First-principles data

Sc6HfTa2C6N3 (space group C2/m) / r2SCAN, with independent particles / film extinction coefficient at 248 nm: 1.56 / refractive index n of the film at 248 nm: 2.60
Na$_2$SnGeI$_3$Br$_3$(0001) surface (space group #146), same facet, different termination / r2SCAN+rVV10 / surface formation energy: 0.2 J/m²
fluorite-type CuAl2 (space group Fm-3m), (110) surface / r2SCAN meta-GGA / surface formation energy: 1.4 J/m²
Ca$_4$LaBiTa$_2$O$_{12}$ (space group #146) / r2SCAN meta-GGA / formation enthalpy: -3.1 eV per atom
BeAl$_3$As$_3$S (space group #31) / HSEsol, of the electrons alone, at long wavelengths / birefringence magnitude: 0.052 / refractive index n: 2.744
Pt$_3$S$_2$ (space group #65) / r2SCAN+rVV10 / volume: 18 Å^3/atom
Ag$_2$CdSiTe$_4$ (space group #7) / HSE06+D3 / calculated lowest direct bandgap: 1.70 eV / calculated fundamental gap including spin–orbit effects: 1.46 eV / theoretical density: 6.02 g/cc / ΔE vs. competing phases: 7 meV atom⁻¹
AlF3 (space group Fd-3m) / r2SCAN meta-GGA / electronic contribution to the dielectric constant: 1.69 / lowest Γ-point optical vibrational wavenumber: 174 cm⁻¹ / highest Γ-point phonon frequency including LO–TO splitting: 759 cm⁻¹
Ba$_2$La$_2$Ga$_9$Al$_3$Th$_2$N$_{18}$ (space group #1) / DFT (PBEsol) / volume: 14 Å^3/atom
Ti$_7$Pd$_9$Sb$_9$ (space group #118) / r2SCAN meta-GGA / magnetization M: 0.0 Bohr magnetons per atom
TiWN$_2$ (space group #123) / r2SCAN, for the best-conducting or the mean polarisation (remark: above a zero of ε1 at 3.87 eV that is too damped to count) / lowest plasmon energy for the most conductive or the average polarisation: 16.81 eV
Au$_5$Sn$_6$ (space group #12) / r2SCAN meta-GGA / formation enthalpy: 0.0 eV per atom
ScBeB$_2$ (space group #164), spin-orbit: if heavy / anisotropic Eliashberg theory in r2SCAN / anisotropic Eliashberg T$_c$ (r2SCAN, with any spin-orbit correction): 4.6 K
BiInO$_3$ (space group #161) / HSE06 hybrid DFT / calculated band gap E$_g$: 4.4 eV
BaMgSi (space group #129) / r2SCAN+rVV10 / K$_0$: 38 GPa
La$_3$SbO$_3$ (space group #163), temperature: 300 / Boltzmann equation in PET-MAD, on a structure that the potential relaxed and DFT didn't / mean LTC at 300 K (phonon Boltzmann equation, machine-learned force field): 2.48 W/m·K / BTE-calculated κ$_{latt}$ in the direction of easiest heat flow at 300 K (ML interatomic potential): 2.61 W/m·K / lattice thermal conductivity along the least conductive direction at 300 K (BTE, machine-learned potential): 2.21 W/m·K / ratio of maximum to minimum directional lattice thermal conductivity at 300 K from the Boltzmann transport equation with a machine learning interatomic potential: 1.18 / κ$_L$,avg (300 K, isotopically pure, BTE, MLIP): 2.48 W/m·K / mean relative phonon linewidth at 300 K (BTE, machine-learning potential): 2.14 %